{"compound": "Ru", "space_group": "P6₃/mmc, hexagonal", "system": "(0001) cleavage with Cu replacing Ru atoms at the fracture plane, 15.79 Cu per nm² or 1 per primitive cell of the plane, neutral cell, cut between atomic planes 2.13 Å apart", "method": "DFT (r2SCAN)", "rigid decohesion energy at an opening of 2.2 Å [J m-2]": 3.484, "ideal work of separation (rigid, fully separated) [J m-2]": 3.870}
{"compound": "Cu", "space_group": "Fm-3m", "system": "cleavage through a sheet of Mn on Cu sites in the (111) plane, 9.04 Mn per nm² or 1 per 2 primitive cells of the plane, neutral cell, cut between atomic planes 2.06 Å apart", "method": "DFT (r2SCAN)", "rigid decohesion energy at an opening of 0.25 Å [J m-2]": 0.276, "rigid decohesion energy at an opening of 0.45 Å [J m-2]": 0.691, "rigid decohesion energy at an opening of 0.49 Å [J m-2]": 0.780, "rigid decohesion energy at an opening of 0.65 Å [J m-2]": 1.130, "rigid decohesion energy at an opening of 0.9 Å [J m-2]": 1.622, "rigid decohesion energy at an opening of 1.4 Å [J m-2]": 2.327}